DFT results

ωB97M-V//r²SCAN+rVV10 predicts that BCl3 adsorbed on the amorphous HfO2 surface carrying 6.7 OH per square nanometre (associative (non-dissociative) adsorption at 0.84 nm⁻²) (remark: not checked against measurements; one small patch, and a learned potential made the glass; a bond of the surface opens) has an adsorption energy (negative if bound) of -2.25 eV.
r²SCAN+rVV10 gives SiH2I2 on dried a-SiO2, free OH density 1.4 × 10¹⁴ cm⁻², with strained, exposed Si (associative (non-dissociative) adsorption at 0.69 nm⁻²) (remark: this method missed its lab check; one small patch, and a learned potential made the glass; the surface is metastable, as it has a lower form; at best metastable, as a reacted form is lower in r2SCAN+rVV10) an adsorption energy (negative if bound) of -0.66 eV.
RPA+rSE@PBEsol//r²SCAN+rVV10 gives atomic O adsorbed on hydroxylated α-Al2O3(0001), with 15.3 bridging OH per nm² (areal density of adsorbates: 0.73 nm⁻²) (remark: not checked against measurements) an adsorption energy (negative if bound) of -1.12 eV.
RPBE-D3//r²SCAN+rVV10 gives COS on Si(100)-(2×1) with each dimer atom capped by a single Cl (associative (non-dissociative) adsorption at 0.85 nm⁻²) (remark: not checked against measurements) an adsorption energy (negative if bound) of -0.16 eV.